DFT results

At the r2SCAN+rVV10 level, mercury(II) chloride in Pnma, orthorhombic shows a bulk modulus of 18 GPa.
At the r2SCAN level, TiNbGaC in R3̄m, rhombohedral shows a bulk modulus of 167 GPa.
At the r2SCAN level, BaZnSbF in P4/nmm shows a bulk modulus of 47 GPa.
At the PBE level, B2 CoBe (no spin) shows a bulk modulus of 202 GPa.
According to r2SCAN, ZrNiSi in Pnma, orthorhombic has a bulk modulus of 173 GPa.
At the r2SCAN level, RhOsS₃ in R32, rhombohedral shows a bulk modulus of 162 GPa.
According to r2SCAN+rVV10, Pb3O2(SO4) in P21/m has a bulk modulus of 54 GPa.
At the r2SCAN level, elpasolite Cs2NaScF6 in Fm-3m shows a bulk modulus of 41 GPa.
According to r2SCAN, CrRe₂Ir₂ in P6₃/mmc, hexagonal has a bulk modulus of 305 GPa.
At the r2SCAN level, LaAuCd in P6̄2m, hexagonal shows a bulk modulus of 74 GPa.
According to r2SCAN+rVV10, RbLiMnTe₂ in I4̄m2, tetragonal has a bulk modulus of 23 GPa.
According to r2SCAN, RbHgCl3 in Pm-3m has a bulk modulus of 34 GPa.
At the r2SCAN+rVV10 level, BaYAgTe₃ in Cmcm, orthorhombic shows a bulk modulus of 41 GPa.
According to r2SCAN+rVV10, sodium holmium fluoride in P4/mmm, tetragonal has a bulk modulus of 83 GPa.
At the r2SCAN+rVV10 level, BaSiN₂ in Cmce, orthorhombic shows a bulk modulus of 108 GPa.
At the r2SCAN level, EuYON in P4/mmm, tetragonal shows a bulk modulus of 133 GPa.